| compound | space group | system | theory | result |
|---|---|---|---|---|
| KCa2InBr6 | No. 146 | - | DFT-r2SCAN | lowest zone-centre optic mode frequency (negative when imaginary) 34.65 cm-1; ε_∞ (isotropic average) 3.183; static refractive index n(0) averaged over directions 1.784; double refraction (n_e − n_o) -0.028 |
| MgCdSeS | No. 25 | -0.75% isotropic strain within the (001) plane | DFT-r2SCAN | lowest zone-centre optic mode frequency (negative when imaginary) 43.58 cm-1 |
| In2GaN2As | No. 156 | under +1.5% shear between [1-100] and [11-20] | DFT-PBEsol | lowest zone-centre optic mode frequency (negative when imaginary) 55.37 cm-1 |
| ScNbO4 | No. 12 | +1.6% isotropic strain within the (001) plane | DFT-r2SCAN | lowest zone-centre optic mode frequency (negative when imaginary) 34.73 cm-1 |
| Sr2Au3Ge | No. 166 | -0.75% isotropic strain within the (0001) plane | HISS | lowest zone-centre optic mode frequency (negative when imaginary) 20.43 cm-1 |
| orthorhombic InVO4 | - | under +1.5% shear between [010] and [001] | DFT-PBEsol | lowest zone-centre optic mode frequency (negative when imaginary) 101.7 cm-1 |
| WGe2 | No. 139 | uniaxial [110] strain of +1%, laterally clamped | PET-MAD-S 1.6 (machine-learned potential) | lowest zone-centre optic mode frequency (negative when imaginary) 157.0 cm-1 |
| CsRbLa2O4 | No. 187 | +1.5% isotropic strain within the (0001) plane | DFT-r2SCAN | lowest zone-centre optic mode frequency (negative when imaginary) 34.22 cm-1; ε_∞ (isotropic average) 3.693; static refractive index n(0) averaged over directions 1.922; double refraction (n_e − n_o) -0.124 |
| CsNaGe2F6 | Pm | - | PET-MAD-S 1.6 (machine-learned potential) | lowest zone-centre optic mode frequency (negative when imaginary) 30.92 cm-1 |
| In3Al2SbAs4 | No. 160 | - | PET-MAD-S 1.6 (machine-learned potential) | lowest zone-centre optic mode frequency (negative when imaginary) 31.43 cm-1; orientation-averaged phonon thermal conductivity at room temperature 10.65 W/mK; κ_ph(300 K) perpendicular to the c axis 13.22 W/mK; lattice thermal conductivity parallel to c (300 K) 5.507 W/mK; directionally averaged lattice thermal conductivity at room temperature without isotope scattering 10.66 W/mK |
| Ti2CoAl3 | No. 166 | external pressure of 2 GPa | DFT-HSE06 | lowest zone-centre optic mode frequency (negative when imaginary) 116.8 cm-1 |
| BaPd2Sn2 | No. 12 | +2.4% uniaxial strain parallel to [100] | MACE-MPA-0 (machine-learned potential) | lowest zone-centre optic mode frequency (negative when imaginary) 54.59 cm-1 |
| SrScGa2 | Amm2 | - | DFT-PBEsol | lowest zone-centre optic mode frequency (negative when imaginary) 91.43 cm-1 |
| Zr3RuPd2Al3 | P-62m | - | DFT-PBEsol | lowest zone-centre optic mode frequency (negative when imaginary) 85.81 cm-1; phonon-induced electrical resistivity parallel to the basal plane at room temperature 96.32 μΩ cm; phonon contribution to the c-axis resistivity at room temperature 40.66 μΩ cm; electron-phonon coupling parameter 0.516; 300 K electron mean free path 2.525 nm |
| Sn2GeSi5 | No. 156 | +1.6% biaxial strain parallel to (0001), zero out-of-plane strain | DFT-PBEsol | lowest zone-centre optic mode frequency (negative when imaginary) 46.01 cm-1 |
| CdHg6Se7 | R3m | - | DFT-PBEsol | lowest zone-centre optic mode frequency (negative when imaginary) 14.24 cm-1 |
| Sc3AsS2Se4 | No. 8 | uniaxial [010] strain of +2.25%, laterally clamped | HSE06+D3(BJ) | lowest zone-centre optic mode frequency (negative when imaginary) 67.45 cm-1 |
| WMnRuAl | No. 216 | - | DFT-HSE06 | lowest zone-centre optic mode frequency (negative when imaginary) 164.7 cm-1 |
| SrPdAl3 | I4mm | +3.38% shear strain between [001] and [110] | DFT-PBEsol | lowest zone-centre optic mode frequency (negative when imaginary) 101.8 cm-1 |
| InAl3N3As | R3m | +0.75% biaxial strain in the (0001) plane | DFT-PBEsol | lowest zone-centre optic mode frequency (negative when imaginary) 70.48 cm-1 |
| SrTlAlTeSe3 | Aem2 | - | DFT-r2SCAN | lowest zone-centre optic mode frequency (negative when imaginary) 36.15 cm-1 |
| CaMnSi2O6 | No. 148 | -3% uniaxial strain parallel to [11-20] | rigid-ion Morse (force field) | lowest zone-centre optic mode frequency (negative when imaginary) 91.63 cm-1 |
| SrCaAg2Au2Si4 | No. 21 | - | DFT-PBEsol | lowest zone-centre optic mode frequency (negative when imaginary) 66.33 cm-1 |
| Ge2SnS2Se | No. 156 | - | DFT-PBEsol | lowest zone-centre optic mode frequency (negative when imaginary) 59.11 cm-1 |